First-principles data

At the r²SCAN level, intermetallic TiTaNi in Fmmm shows a hyperbolic window width of 0.00 eV and a mean ε2 over 800–2500 nm (interband only, no Drude term) of 58. At the r²SCAN level, intermetallic La$_{2}$RhPdZn in P2$_{1}$/m shows a per-atom electron population of the occupied La(5d) states of 2.2, a lanthanum 5d band centre (filled states only, Fermi level at zero) of -2.22 eV, a per-atom electron population of the occupied La(4f) states of 0.2, a lanthanum 4f band centre (filled states only, Fermi level at zero) of -2.00 eV, a per-atom electron population of the occupied Rh(4d) states of 8.4 and a rhodium 4d band centre (filled states only, Fermi level at zero) of -2.56 eV. At the r²SCAN level, intermetallic CrCo$_{6}$Ga$_{5}$ in Cmmm shows a V$_{zz}$(Cr) of 0.72 ×10²¹ V/m², a (V$_{xx}$ − V$_{yy}$)/V$_{zz}$ at the Cr site of 0.81, a size of the Cr NMR quadrupolar coupling C$_{Q}$ of 2.61 MHz and a maximum chromium nuclear quadrupole resonance (NQR) frequency of 1.44 MHz. According to r²SCAN, Y$_{2}$MnB$_{10}$ (yttrium manganese boride) in Pbam has an Y 4d partial density of states at the Fermi level per eV per Y atom of 0.42, a Mn 3d partial density of states at the Fermi level per eV per Mn atom of 0.70 and a B 2p partial density of states at the Fermi level per eV per B atom of 0.067. According to r²SCAN, Pd$_{3}$Sn$_{2}$S$_{2}$ (palladium tin sulfide) in I2$_{1}$3 has a per-atom electron population of the occupied S(3p) states of 4.5 and a sulfur 3p band centre (filled states only, Fermi level at zero) of -4.08 eV. At the r²SCAN level, intermetallic AgAu$_{2}$Sn$_{8}$ in C2/m shows a per-atom electron population of the occupied Sn(5p) states of 2.4 and a tin 5p band centre (filled states only, Fermi level at zero) of -3.41 eV. At the r2SCAN+rVV10 level, C$_{24}$H$_{16}$Cu$_{4}$N$_{30}$ in P$\bar{1}$ shows an elastic constant C$_{11}$ of 36.7 GPa, an elastic constant C$_{12}$ of 17.9 GPa, an elastic constant C$_{13}$ of 15.7 GPa, an elastic constant C$_{22}$ of 21.0 GPa, an elastic constant C$_{23}$ of 7.7 GPa and an elastic constant C$_{33}$ of 24.7 GPa. According to r2SCAN+U, CoMnSc2O6 in P21/c has a rigidity modulus of 84.5 GPa, a Young's modulus of elasticity of 221 GPa, a Poisson's ratio of 0.31, a ρ$_{calc}$ of 4.97 g cm⁻³, a bulk modulus of 178 GPa and a universal anisotropic index of 0.64. According to r²SCAN, intermetallic Fe$_{5}$Co$_{6}$Rh in Cmmm has a density of states at the Fermi level of 0.52 per eV per atom. According to r2SCAN + SOC, C10H10BrNS in P-1, #2 has a spin splitting of the valence band of 0.00 meV, a spin-splitting parameter α of the valence band of 0.00 eV Å, a magnitude of the conduction-band spin splitting of 0.00 meV and a spin-splitting parameter α of the conduction band of 0.00 eV Å. According to r²SCAN, Zr3TiBi2 in Immm has a minimum Zr–Ti interatomic distance of 2.95 Å, a minimum Ti–Bi interatomic distance of 2.96 Å and a minimum Zr–Bi interatomic distance of 3.00 Å. At the r2SCAN shifted to the HSE06 gap + SOC level, BaPbSeTe in P4/mmm shows a refractive index in the long-wavelength limit of 3.80, an electronic dielectric constant of 14.4, a n(589 nm) of 4.31, a double refraction at long wavelengths of 0.846, a double refraction for 589 nm light of 0.250 and a direct absorption onset at α = 1 μm⁻¹ of 0.60 eV. According to r²SCAN, Sc$_{3}$RhO (scandium rhodium oxide) in I4/mcm has a Sc 3d partial density of states at the Fermi level per eV per Sc atom of 0.84, a Rh 4d partial density of states at the Fermi level per eV per Rh atom of 0.41 and an O 2p partial density of states at the Fermi level per eV per O atom of 0.026. At the r²SCAN level, Sc2Pd2Ga in Immm shows an absorption cross section per unit volume of a small sphere in water from 400 to 700 nm of 19 μm²/μm³ and an absorption cross section per unit volume of a small sphere in water from 700 to 1350 nm of 6.7 μm²/μm³. According to r²SCAN, BaAg3In2 in Cmcm has a maximum ρλ over the transport axes of 28.1 ×10⁻¹⁶ Ω m². At the r²SCAN level, Rb2K2Au2O in Immm shows a m*$_{DOS}$ (electrons) of 0.69 m0, an effective DOS N$_{c}$ (T = 300 K) of 1.4e+19 cm⁻³, a splitting between the lowest and second-lowest conduction bands of 0.92 eV, a hole effective mass of 8.7 m0, a hole density-of-states effective mass of 14 m0 and a N$_{V}$ (300 K) of 1.3e+21 cm⁻³.